* single-layer WSe2 with an amorphous HfO2 overlayer, Se atom (bonded to 3 W at 2.52 to 2.56 Å; 3.0 Å from the defect's centre; 1.8 Å into the monolayer WSe2 from the interface) at a Se vacancy (charge -2; 1.6 Å into the monolayer WSe2 from the interface) in a stack: PBEsol ΔSCF on HSE06+D3(BJ) geometries (remark: atoms' shifts narrowly missed their lab check; one small model of the interface) Se 3d CLS vs. the same atom with the defect absent -0.66 eV, initial-state part of the defect-induced Se 3d BE shift (same atom, with vs. without the defect) -0.68 eV, screening part of the defect-induced Se 3d core-level shift (same atom, with vs. without the defect) 0.02 eV